- AgF6Na5 (space group P2/m), ε_[100] = +2.4%, uniaxial: PBE+D3 (remark: doubtful) orientationally averaged effective hole mass (harmonic average) 9.335 m_e